DFT results

* InGa6As5Bi2 in Imm2, orthorhombic: PET-MAD-S 1.6 (machine-learned potential) bulk elastic modulus 55 GPa
* Ir3Pt4Cu in P4/mmm, tetragonal: DFT (r2SCAN) bulk elastic modulus 286 GPa